Simulation summary

Q: What does PBE with spin-orbit coupling, self-consistent give for K$_2$ReBr$_2$Cl$_4$ in No. 139?
A: The magnetic anisotropy energy density K (self-consistent GGA-PBE) is -1.90 MJ/m³ and the self-consistent PBE magnetocrystalline anisotropy energy per magnetic atom is -2.906 meV.